Simulation summary

Calculations on the reaction [C4H9O3P]H* + Ru(EtCp)2 → [C4H9O3P]Ru(EtCp)* + EtCpH (Ru(EtCp)2 = bis(ethylcyclopentadienyl)ruthenium) at a full inhibitor layer of butylphosphonic acid (bound by BuPO3H2 + H* → PC4H10O3* + H2; 5.1 per nm²), less one molecule per cell, on silicon (100) surface, 2×1 dimer reconstruction, with one hydrogen atom on each dimer atom (1.18 nm² cell) with rev-vdW-DF2//r2SCAN+rVV10 (remark: not checked against measurements) yield a reaction energy from the separated reactants to the adsorbed products of 1.91 eV and an E(separated products) − E(separated reactants) of 2.96 eV.
With rev-vdW-DF2, we obtain for CH3I* on Ni(111) a closest I(ads)–Ni(surf) contact of 2.57 Å, a d(C–H) in the adsorbate of 1.09 Å and a d(C–I) in the adsorbate of 2.23 Å.
With DFT-PBEsol, we obtain for 1L-GeS in the SnS-type phase (at +2% strain along the zigzag axis with the other axis held, relaxed from a polar start) (remark: not checked against measurements) an armchair lattice parameter a_ac of 4.031 Å, a lattice parameter in the zigzag direction of 3.811 Å, a thickness from atomic positions (z_max − z_min) of 2.41 Å, an armchair component of the polar cation displacement of 0.357 Å, an in-plane 2D polarization of 350 pC/m and an effective charge from the dipole moment per metal atom divided by its polar displacement of 4.7 e.
With LAK on r2SCAN geometries, we obtain for Ge-substituted GaN (P63mc, Ga-site dopant fraction 6.25%, dopant concentration 2.7×10²¹ cm⁻³) (periodic array of neutral dopants, at the undoped r2SCAN lattice, no spin-orbit coupling) (remark: not checked against measurements) a no. of mobile electrons per dopant atom of 1.